Calculated properties

Task: estimate the one-shot HSE06 on r2SCAN+rVV10 orbitals and geometries result for a free-standing (001) film of 6 cation layers cut from polar orthorhombic (Pca21) Hf0.5Zr0.5O2 (polar axis c, Hf and Zr in alternate planes, with 1 × (OH⁻ added on the positive face and H⁺ added on the negative face) per 26 Å² cell) (remark: not checked against measurements).
Answer: surface energy σ (mean of both faces, relative to the crystal and free H2O at 0 K) 1.2 J/m2, formation energy relative to monoclinic P21/c bulk and gas-phase H2O at 0 K 400.6 meV per cation and bulk energy difference ΔE, parent phase minus monoclinic (P21/c) phase 66.7 meV per cation

Task: estimate the r2SCAN on r2SCAN+rVV10 geometries result for a free-standing (111) slab of polar orthorhombic (Pca21) ZrO2 with 4 cation layers (polar axis c, with 4 H2O taken up on each face and 1 × (H⁺ taken off on the positive face and H⁺ added on the negative face) per 46 Å² cell) (remark: not checked against measurements).
Answer: surface energy σ (mean of both faces, relative to the crystal and free H2O at 0 K) -0.3 J/m2, formation energy relative to monoclinic P21/c bulk and gas-phase H2O at 0 K -70.4 meV per cation, bulk energy difference ΔE, parent phase minus monoclinic (P21/c) phase 50.0 meV per cation and reaction energy ΔE_rxn for H2O uptake (per cell, bare-film reference, negative if downhill) -9.461 eV

Task: estimate the PBEsol on r2SCAN+rVV10 geometries result for an unsupported (010) nanosheet comprising 6 cationic layers of m-HfO2 (P21/c) (with 1 H2O taken up on each face per 26 Å² cell) (remark: the same calculation in r2SCAN+rVV10 missed its lab check).
Answer: surface energy σ (mean of both faces, relative to the crystal and free H2O at 0 K) 0.6 J/m2 and total-energy change on adsorption per H2O added to the pristine slab (negative if stabilizing) -1.407 eV